DFT results

Crystal  System  Theory  Remark  Result
clean TiN(100) slab  F atom (bonded to Ti of the surface; one of 2 alike) of reacted octafluorocyclobutane (split into C4F6 (on Ti) and 2 × F (on Ti)), coverage 0.86 per nm²  r2SCAN ΔSCF on r2SCAN+rVV10 geometries  not checked against measurements; other products may be lower  core-level F 1s binding-energy shift (relative to F bonded to C in gaseous C4F8, after adding the adsorbate-free surface's work function) -8.01 eV; initial-state part of the F 1s shift (relative to F bonded to C in gaseous C4F8, after adding the adsorbate-free surface's work function) -4.57 eV; final-state (screening) part of the F 1s shift (relative to F bonded to C in gaseous C4F8, after adding the adsorbate-free surface's work function) -3.44 eV
wurtzite Al0.75Sc0.25N with P on 8.33% of the anion sites  stress-free, one quasi-random Al36Sc12P4N44 cell  HSE06 hybrid DFT  -  static permittivity perpendicular to c (at fixed strain) 9.86; static permittivity along c (at fixed strain) 13.82
zinc-blende GaAs  hafnium at the gallium position, net spin 0 μB at charge +1 and 1 μB at charge 0  HSE06 hybrid DFT  -  mass-weighted displacement ΔQ between the charge states (+1/0) 1.26 amu^½ Å; largest displacement of an atom between the charge states (+1/0) 0.03 Å
the reaction Mo(PhEt)2* → Mo(PhEt)* + PhEt* on Mo(321)  PhEt: ethylbenzene  rev-vdW-DF2  the barrier may be too low, as DFT didn't follow the whole path  Mo-C distance in the transition state (breaking bond) 3.25 Å; magnitude of the transition state's imaginary frequency (rigid slab) 63 cm-1; net Bader charge on the adsorbate in the transition state -1.44 e; zero-point correction to the forward barrier 0.01 eV
dissociative electron capture by gaseous ZrCl$_2$Br to give ZrCl$_2$⁻ and atomic bromine  -  ωB97M-V//ωB97X-D3(BJ)  not checked against measurements  thermochemical threshold energy at 0 K 2.96 eV
amorphous Ta2O5 with 4.7 OH per nm², carrying the product of O-H* + Ru(dmbd)(CO)3 → O-Ru(CO)3(dmbd·H)*  reaction Ru(CO)3(dmbd·H)* + H2 → RuH(CO)3(dmbd·H)* + H* (with that H on an atom that held the fragment), 1.27 nm² cell  optB88-vdW//r2SCAN+rVV10  not checked against measurements; one patch of a glass that a learned potential made; the precursor's own reaction is doubtful; the saddle may be that of another motion; the slab has a lower form  activation barrier (from the adsorbed state) 1.02 eV; transition-state energy (relative to the separated reactants) 0.86 eV
fluorine incorporated in place of oxygen in the amorphous InGaZnO$_4$ network  at an O site originally bonded to Zn at 1.97 Å, Ga at 2.01 Å, In at 2.11 Å, In at 2.54 Å, Fermi level at the conduction band minimum, against ½F2 and ½O2  r2SCAN meta-GGA  a learned potential made the glass; not checked against measurements; one site in one model  formation energy (charge +1) -1.31 eV
near-interface C dangling bond (top-layer C_Si, three C–C back bonds) in model 4 of polar-face 4H-SiC/SiO$_2$  1.1 Å into the 4H-SiC from interface 1, the Si face, (0001), of 4H-SiC against SiO2  HISS  one site in one model; shallow levels aren't counted  stable charge with the Fermi level at the VBM of 4H-SiC 1 e; stable charge with the Fermi level at the CBM of 4H-SiC 0.00 e